Q: What does PBEsol give for SnBaTe [P6̄m2]?
A: The V/N is 34 A^3/atom.

Task: estimate the HSE06 result for Zn₃PCl₃ [Pm].
Answer: V/N 25 A^3/atom

Q: What does r2SCAN give for La₃PSe₂ [C2/m]?
A: The V/N is 28 A^3/atom.

Task: estimate the r2SCAN result for NbV3C4 [Pm-3m].
Answer: V/N 10 A^3/atom